First-principles data

Formula, Symmetry, Functional, Theoretical band gap [eV]
ScHfAu₄Si₂, Amm2, DFT (LDA), 0.00
Mn₂Au₄Zn₃, C2/m, hybrid DFT (HSE06), 0.00